Simulation summary

* Ba1 Pd1 Sc1 (P4/nmm, no. 129): r2SCAN meta-GGA DOS(E$_{F}$) 0.68 per eV per atom
* Ba1 Mg1 P1 (P4/nmm, no. 129): r2SCAN+rVV10 DOS(E$_{F}$) 0.31 per eV per atom
* NiAs2O (C2/m): r2SCAN meta-GGA DOS(E$_{F}$) 0.24 per eV per atom
* Ca5 Sr1 (Cm, no. 8): r2SCAN meta-GGA DOS(E$_{F}$) 0.33 per eV per atom
* rock-salt neptunium arsenide: r2SCAN meta-GGA DOS(E$_{F}$) 0.13 per eV per atom
* SrCaZn (I4mm): r2SCAN meta-GGA DOS(E$_{F}$) 0.62 per eV per atom
* Ti4 V1 Zn5 (Pmmm, no. 47): r2SCAN meta-GGA DOS(E$_{F}$) 0.50 per eV per atom
* Ge1 Ir1 Sr1 (P4/nmm, no. 129): r2SCAN+rVV10 DOS(E$_{F}$) 0.40 per eV per atom
* Co2 Pt2 V3 (Cmmm, no. 65): r2SCAN meta-GGA DOS(E$_{F}$) 0.76 per eV per atom
* Ba2 Sr1 Zn2 (Cmmm, no. 65): r2SCAN meta-GGA DOS(E$_{F}$) 0.73 per eV per atom
* Ba2S (P4/nmm): r2SCAN+rVV10 DOS(E$_{F}$) 0.53 per eV per atom
* BaScPt (P4/nmm): r2SCAN+rVV10 DOS(E$_{F}$) 0.70 per eV per atom
* Ba1 Ir1 Si1 (P4/nmm, no. 129): r2SCAN+rVV10 DOS(E$_{F}$) 0.44 per eV per atom
* Al1 Sr2 (C2/m, no. 12): r2SCAN meta-GGA DOS(E$_{F}$) 0.50 per eV per atom
* Co1 Ga2 La3 (C2/c, no. 15): r2SCAN meta-GGA DOS(E$_{F}$) 0.77 per eV per atom